{"compound": "Pb2SbVO6", "space_group": "Pmm2", "method": "LAK", "calculated band gap [eV]": 0.0}
{"compound": "niobium zirconium tantalum oxide (NbZrTaO6)", "space_group": "P3m1", "method": "WC", "calculated band gap [eV]": 0.0}
{"compound": "GaAl2NP2", "space_group": "Imm2", "method": "LDA", "calculated band gap [eV]": 0.4}
{"compound": "tin hafnium oxide (SnHfO3)", "space_group": "R-3", "system": "-1.5% (0001) biaxial strain", "method": "PBE0@PBE", "calculated band gap [eV]": 3.7}
{"compound": "lanthanum bismuth aluminum oxide (LaBiAl2O6)", "space_group": "R32", "method": "HSE06@PBE", "calculated band gap [eV]": 3.9}
{"compound": "BN", "space_group": "F-43m", "system": "at 1.5 GPa", "method": "PBEsol", "calculated band gap [eV]": 4.3, "experiment": "BN (cubic, F-43m) at ambient pressure: band gap = 6.4 eV"}
{"compound": "SnGeO4", "space_group": "P2/c", "system": "-2% (001) biaxial strain", "method": "HSE06@PBE", "calculated band gap [eV]": 3.1}
{"compound": "double perovskite Ba2ScNbO6", "space_group": "Fm-3m", "method": "HSE06", "calculated band gap [eV]": 4.2}
{"compound": "MnCo6Pt", "space_group": "P4/mmm", "system": "+1.5% biaxial strain in the (100) plane, other dimensions held", "method": "PBEsol", "calculated band gap [eV]": 0.0}
{"compound": "silver tantalum oxide (AgTaO3)", "space_group": "C2/c", "method": "HSE06+D3(BJ)-ATM", "calculated band gap [eV]": 3.5}
{"compound": "half-Heusler TiPtGe", "space_group": "F-43m", "method": "LDA", "calculated band gap [eV]": 0.9}
{"compound": "Zn5HgSe6", "space_group": "P3m1", "method": "PBEsol", "calculated band gap [eV]": 0.4}
{"compound": "CuGaSiO4", "space_group": "I2_12_12_1", "system": "under 3 GPa pressure", "method": "optB88-vdW", "calculated band gap [eV]": 0.7}
{"compound": "Sc2AsPO8", "space_group": "I-4m2", "system": "+3% uniaxial deformation along [100]", "method": "PBE", "calculated band gap [eV]": 3.8}
{"compound": "Ga4Te2SeS", "space_group": "Pm", "method": "HSE06@PBE", "calculated band gap [eV]": 1.0}
{"compound": "intermetallic TaVRu2", "space_group": "P4/mmm", "system": "-2.25% (001) biaxial strain, out-of-plane dimension fixed", "method": "revTPSS", "calculated band gap [eV]": 0.0}